Computed values

When W$_2$Se$_3$I$_2$Br$_2$ (P1, #1) is calculated with rev-vdW-DF2, the N(E) within ~0.4 eV of E$_F$ is 0.613 states/eV per atom.
We ran WC on spinel CuRh$_2$Se$_4$ and found that its N(E) within ~0.4 eV of E$_F$ is 0.457 states/eV per atom.
We ran EV93 on Ti$_{10}$Mn$_8$FeRu (I4/mmm, #139) and found that its N(E) within ~0.4 eV of E$_F$ is 0.898 states/eV per atom, its degree of spin polarisation around E$_F$ is -51.41 % and its highest spin magnetic moment among all atomic sites is 1.182 μB.
When Ag$_2$SnGeSi$_2$P$_6$ (P1, #1) (P1 order with 71% unlike pairs) is calculated with DFT (LDA), the N(E) within ~0.4 eV of E$_F$ is 0.141 states/eV per atom.
When V5Rh6Ni (Immm) is calculated with DFT (r2SCAN), the N(E) within ~0.4 eV of E$_F$ is 0.915 states/eV per atom.
We ran TM on W2Ir6SiGe3 (I4mm) and found that its N(E) within ~0.4 eV of E$_F$ is 0.507 states/eV per atom.
When Zr6O3N (R3) is calculated with DFT (r2SCAN), the N(E) within ~0.4 eV of E$_F$ is 0.377 states/eV per atom.
When Ge$_5$Se$_6$ (R-3m, #166) is calculated with DFT (LDA), the N(E) within ~0.4 eV of E$_F$ is 0.460 states/eV per atom.
We ran DFT (r2SCAN) on CrZr$_2$NbN$_4$ (I-4m2, #119) (spins alternating (101) planes) and found that its N(E) within ~0.4 eV of E$_F$ is 0.341 states/eV per atom and its highest spin magnetic moment among all atomic sites is 3.012 μB.
When SrCaPdNiAs$_4$ (P1, #1) (+1% uniaxial strain along [100]) is calculated with DFT (r2SCAN), the N(E) within ~0.4 eV of E$_F$ is 0.368 states/eV per atom, the ΔE vs. the undeformed cell is 0.332 meV per atom and the σ (uniaxial, tension positive) is 0.552 GPa.
We ran BEEF-vdW on V$_4$Nb$_2$MoWTe$_{16}$ (Amm2, #38) and found that its N(E) within ~0.4 eV of E$_F$ is 0.534 states/eV per atom, its degree of spin polarisation around E$_F$ is 1.59 % and its highest spin magnetic moment among all atomic sites is 1.098 μB.
When Ta$_2$NbW$_5$ (Fmm2, #42) is calculated with SOGGA, the N(E) within ~0.4 eV of E$_F$ is 0.520 states/eV per atom and the energy relative to the ordered I4/mmm structure is 6.665 meV per atom.